Formula; Space group; Case; Theory; Remark; Surface energy [J/m²]; experiment
NpAsS(100) surface; P4/nmm, #129; 3.8 Å thin film; PET-OMat-S (machine-learned potential); -; 0.75; -
Se(110) surface; Cmcm, #63; 8.7 Å thin film; HSE06; doubtful: it includes the strain energy of another functional's geometry; 0.07; Se (P3121): mean surface energy = 0.291 J/m² (sessile drop)
AlHf2B6(10-10) surface; P6/mmm, #191; 4.6 Å thin film; optB88-vdW; doubtful: it includes the strain energy of another functional's geometry; 3.36; -
TlAuS2(100) surface; P4/mbm, #127; 11.1 Å thin film; r2SCAN; -; 0.18; -
TiRb2Cl4Br2(100) surface; I4/mmm, #139; 7.1 Å thin film; HSE06; -; 0.07; -
AuBaGe(11-20) surface; P-6m2, #187; 4.4 Å thin film; r²SCAN+SOC; doubtful: it includes the strain energy of another functional's geometry; 0.72; -
VCoAs; Pnma; (001) surface, 13.7 Å film; PBEsol; doubtful; 2.29; -
PdSr2Ba6(111) surface; Fm-3m, #225; 14.4 Å thin film; r2SCAN; -; 0.28; -
Zn4MoTi5(110) surface; P4/mmm, #123; 4.5 Å thin film; HSE06; doubtful: it includes the strain energy of another functional's geometry; 1.95; -
AlIn2La6(10-10) surface; P-62m, #189; 14.6 Å thin film; PBEsol; -; 0.94; -
SnCdAsSb(010) surface; Cc, #9; 17.9 Å thin film; HSE06; doubtful: it includes the strain energy of another functional's geometry; 0.46; -
CsI2Br(010) surface; Pnma, #62; 13.1 Å thin film; SevenNet-l3i5 (machine-learned potential); -; 0.02; -
BiAgBaSe3(010) surface; P2_1/m, #11; 8.5 Å thin film; r2SCAN; -; 0.47; -
Al2CuNi(11-20) surface; R3m, #160; 8.2 Å thin film; SOGGA; doubtful: it includes the strain energy of another functional's geometry; 1.58; -
SnSrRb2Te4(001) surface; I-42m, #121; 19.9 Å thin film; PBEsol+D3(BJ); doubtful: it includes the strain energy of another functional's geometry; 0.69; -
Ti2NbGe6; C222; (001) surface, 13.5 Å film; HSE06; doubtful: it includes the strain energy of another functional's geometry; 1.83; -